- CoSi2 [Fm-3m], antisite disorder, long-range order parameter 0.50, where 1 is ordered and 0 random, begun with parallel moments: PBEsol (remark: the lattice partly rebuilt itself on relaxing; a cell changed shape, which a film might not allow; not fully relaxed) average local moment magnitude 0.02 μ_B, maximum magnitude of the on-site magnetic moment 1.27 μ_B